Calculated properties

Q: What does HISS give for CrCoTe2Br2 [P-1] (remark: doubtful: it includes the strain energy of another functional's geometry)?
A: The energy relative to the composition-weighted average of CoTeBr and CrTeBr in their C2/m forms is -27.95 meV/atom.

Q: What does HISS give for Cr3CoTe4Br4 [P1] (remark: doubtful: it includes the strain energy of another functional's geometry)?
A: The energy relative to the composition-weighted average of CoTeBr and CrTeBr in their C2/m forms is -14.01 meV/atom.